Computed values

When tetragonal La2Rh3IrGe4 [P-4m2] is calculated with r²SCAN, the 5d-projected electron count per Ir site in the occupied bands is 8.0, the normalized first moment of the occupied Ir 5d projected density of states about E_F is -3.36 eV, the 4s-projected electron count per Ge site in the occupied bands is 1.3, the normalized first moment of the occupied Ge 4s projected density of states about E_F is -9.52 eV, the 4p-projected electron count per Ge site in the occupied bands is 2.7 and the normalized first moment of the occupied Ge 4p projected density of states about E_F is -3.79 eV.
We ran r²SCAN on rhombohedral LaMg2Au2Zn2 [R-3m] and found that its DOS at E_F is 0.66 per eV per atom.
When ScRhGe [P4/nmm] is calculated with r²SCAN, the 4p-projected electron count per Ge site in the occupied bands is 3.1 and the normalized first moment of the occupied Ge 4p projected density of states about E_F is -3.24 eV.
When La2Ni2Al [C2/c] is calculated with r²SCAN, the DOS at E_F is 0.70 per eV per atom.
When Ca2Zn3GaGe4 [P-4m2] is calculated with r²SCAN, the imaginary part of the dielectric constant due to interband transitions at 3 eV is 21 and the imaginary part of the dielectric constant due to interband transitions at 5 eV is 6.6.
We ran HSE06 on hexagonal AcCd3P3 [P63/mmc] and found that its theoretical lowest direct bandgap is 1.29 eV, its bandgap calculated with spin–orbit coupling (SOC) is 1.14 eV and its theoretical direct band gap with SOC is 1.26 eV.
When 193Ir Mössbauer spectroscopy of orthorhombic TiFeNiIr [Pmmm] is calculated with r²SCAN, the isomeric shift of iridium referred to Ir metal is 1.39 mm/s.
We ran r²SCAN on tetragonal LaCu2In2 [I4/mmm] and found that its 5s-projected electron count per In site in the occupied bands is 1.1, its normalized first moment of the occupied In 5s projected density of states about E_F is -5.63 eV, its 5p-projected electron count per In site in the occupied bands is 2.3 and its normalized first moment of the occupied In 5p projected density of states about E_F is -2.73 eV.
When orthorhombic CsYZnSe3 [Cmcm] is calculated with r2SCAN+rVV10, the conduction-band effective mass along a is 0.28 mₑ, the electron effective mass along [001] is 1.3 mₑ and the electron effective mass along [010] is 2.4 mₑ.
We ran HSE06 on trigonal CaMnSnBr6 [P-31c] and found that its theoretical band-gap energy is 3.53 eV.
When trigonal Hf2Ni4ZnGa [P-3m1] is calculated with r²SCAN, the bandgap calculated with spin–orbit coupling (SOC) is 0.00 eV.
When trigonal Sr3CrTa2O9 [P-3m1] is calculated with r2SCAN+U, the reflectivity for light of wavelength 450 nm is 10 %, the reflectivity for light of wavelength 550 nm is 9 %, the reflectivity for light of wavelength 633 nm is 5 % and the reflectivity for light of wavelength 650 nm is 5 %.